[PBEsol] Ca-Mg-Au-In compound CaMgAu₂In₂ (P-3m1, no. 164), constrained to the SrMgAu₂In₂ lattice: density of states within about 0.2 eV of the Fermi level = 0.384 states/eV per atom
[HSE06] WGe2 (I4/mmm), -2% biaxial strain in the (001) plane: density of states within about 0.2 eV of the Fermi level = 0.143 states/eV per atom, energy relative to the unstrained cell = 18.05 meV/atom, mean in-plane stress, positive in tension = -9.768 GPa